Q: What does r²SCAN+SOC give for the (100) surface of MoSi2-type Au2Al (film thickness 8.3 Å)?
A: The surface energy is 1.31 J m-2.

Task: estimate the HISS result for the (100) surface of molybdenum diphosphide (MoP2) [Cmc21] (film thickness 7.8 Å) (remark: doubtful: it includes the strain energy of another functional's geometry).
Answer: surface energy 2.78 J m-2

Task: estimate the PBEsol result for the (001) surface of MoRh2 intermetallic [Pnma] (film thickness 4.1 Å).
Answer: surface energy 3.09 J m-2

Task: estimate the HSE06 result for the (100) surface of iridium copper oxide (Ir2CuO6) [P42/mnm] (film thickness 4.5 Å) (remark: doubtful: it includes the strain energy of another functional's geometry).
Answer: surface energy 1.45 J m-2

Task: estimate the r2SCAN result for the (100) surface of BaBiS2F [P4/nmm] (film thickness 6.3 Å).
Answer: surface energy 0.67 J m-2

Task: estimate the PBEsol result for the (100) surface of titanium nickel germanide (TiNiGe2) [P4/nmm] (film thickness 11.0 Å).
Answer: surface energy 1.84 J m-2

Q: What does PBEsol give for the (101) surface of Mg2Zr2Zn [I4/mmm] (9.3 Å film)?
A: The surface energy is 1.67 J m-2.

Task: estimate the SOGGA result for the (110) surface of Co2Pd2Ni3 intermetallic [Imm2] (film thickness 10.4 Å) (remark: doubtful: it includes the strain energy of another functional's geometry).
Answer: surface energy 2.16 J m-2